{"compound": "wurtzite BeO", "space_group": "P63mc", "system": "Zn on Be's site", "method": "r2SCAN with HSE06 band edges", "remark": "such peaks were too low in GaN", "E_em (radiative h⁺ capture, initial charge -2) [eV]": 6.51}
{"compound": "gaseous B(vinyl)3", "system": "name: trivinylborane", "method": "r2SCAN-D4//ωB97X-D3(BJ)", "remark": "not checked against measurements", "IE_v [eV]": 9.29, "IE_ad [eV]": 8.61, "EA_v [eV]": 0.76, "adiabatic electron affinity [eV]": 1.00, "vertical electron detachment energy of the anion [eV]": 0.99}
{"compound": "Au(111) with a terrace Cl coverage of 5.2 nm⁻²", "system": "etch step *AuCl2 + *Cl → AuCl3(g) (the Au is an adatom, and takes Cl from the terrace), 1.16 nm² cell", "method": "r2SCAN+rVV10", "zero-point vibrational energy correction to the reaction energy, final state the separated products [eV]": -0.02}
{"compound": "a free-standing (100) film of 6 cation layers cut from rutile (P42/mnm) TiO2", "system": "2×2 cell, with 3 H2O taken up on each face per 54 Å² cell", "method": "r2SCAN+rVV10", "remark": "not checked against measurements; sensitive to the arrangement of H", "magnitude of the vacuum-level step across the film [eV]": 0.00, "ionization energy shift with respect to the bare film (referenced to the bulk band edge, average of both faces) [eV]": -1.16}
{"compound": "thermal ALD of CoAl on Al/Co-terminated CoAl(110) from Co(Me-amd)2, then Al(CH3CH(CH2)CH3)3", "system": "doses: 10 Pa for 2 s then 100 Pa for 10 s, with 5 s purges, Me-amd: N,N'-dimethylacetamidinate", "method": "a mean-field microkinetic model on rev-vdW-DF2 (worse than guessing on published processes)", "remark": "this model missed its lab check; the model has no sink for the precursor's carbon, so any that stays limits growth; no growth of CoAl, with solid C favoured; that may be false, as this functional puts deposition too far uphill", "net Al growth per cycle at 100 °C [atoms/nm²]": 0.00, "net Co growth per cycle at 100 °C [atoms/nm²]": 0.00, "net Al growth per cycle at 200 °C [atoms/nm²]": 0.00, "net Co growth per cycle at 200 °C [atoms/nm²]": 0.00, "net Al growth per cycle at 300 °C [atoms/nm²]": 0.00, "net Co growth per cycle at 300 °C [atoms/nm²]": 0.00}
{"compound": "gaseous SiMe(OH)⁺", "system": "doublet, cation of: hydroxo(methyl)silicon", "method": "ωB97X-D3(BJ)", "zero-point energy E_ZP [eV]": 1.358, "lowest harmonic wavenumber ν̃_min [cm⁻¹]": 55, "highest harmonic vibrational frequency [cm⁻¹]": 3847}
{"compound": "pristine Ru(0001)", "system": "one impact of a neutral 5 eV H atom, incident along the normal, aimed at a point 0.1 Å from the highest Ru atom, on a line that passes 0.10 Å from Ru at the top and 1.48 Å from Ru 2.0 Å below the top, slab at 0 K, at the moment of the greatest force on the projectile", "method": "r2SCAN+rVV10 on r2SCAN geometries", "remark": "not checked against measurements; one trajectory, not a mean; leaves out the loss to the electrons, which may be larger", "potential energy relative to the slab at rest and the projectile at infinity [eV]": 4.91}
{"compound": "HfGa2-type TiAl2", "system": "r2SCAN structure", "method": "LAK", "ballistic conductance per unit area across the (001) plane [×10¹⁵ S/m²]": 0.259, "ballistic conductance per unit area across the (100) plane [×10¹⁵ S/m²]": 0.402, "ballistic conductance per unit area across the (110) plane [×10¹⁵ S/m²]": 0.413, "ballistic conductance per unit area across the (101) plane [×10¹⁵ S/m²]": 0.399, "ballistic conductance per unit area across the (111) plane [×10¹⁵ S/m²]": 0.412}
{"compound": "the aqueous equilibrium [CrCl(H2O)5]²⁺ ⇌ [CrCl(OH)(H2O)4]⁺ + H⁺", "method": "PBE0-D3(BJ)/SMD//B3LYP-D4 with no outer waters and a literature proton hydration energy", "remark": "the same calculation in ωB97M-V/SMD missed its lab check; the method's mean absolute error on like measurements is 4.1 log units", "dissociation constant (pKa, 25 °C)": -0.5}
{"compound": "the reaction Mo(H2O)N* → MoN* + H2O* on Mo/N-terminated β-Mo2N(001)", "method": "RPBE//rev-vdW-DF2", "remark": "this method puts whole depositions too far uphill", "ΔE_rxn (species adsorbed separately) [eV]": 0.41}
{"compound": "amorphous SiO2 with 4.1 OH per nm²", "system": "reaction [C4H11O2Si]* + Ru(tmm)(CO)3 → [C4H11O2Si]Ru(tmm)(CO)2* + CO (Ru(tmm)(CO)3 = tricarbonyl(trimethylenemethane)ruthenium) at a full inhibitor layer of butyltrihydroxysilane (bound by Si(nBu)(OH)3 + H* → SiC4H11O2* + H2O; 2.8 per nm²), less one molecule per cell,, 1.45 nm² cell, gas at 10 Pa", "method": "transition-state theory on HSE06-D3(BJ)//r2SCAN+rVV10", "remark": "not checked against measurements; from a constrained structure, not a true saddle; one patch of a glass that a learned potential made; the slab has a lower form; with estimated vibrations", "log10 of the net rate per site in s⁻¹ at 150 °C, ignoring competing reactions": -17.1, "log10 of the net rate per site in s⁻¹ at 250 °C, ignoring competing reactions": -14.2, "log10 of the net rate per site in s⁻¹ at 350 °C, ignoring competing reactions": -12.2}
{"compound": "volume self-diffusion in molybdenum", "method": "PBEsol", "remark": "the same calculation in r2SCAN missed its lab check", "migration barrier of the Mo vacancy [eV]": 1.24, "migration barrier of the Mo self-interstitial [eV]": 0.05}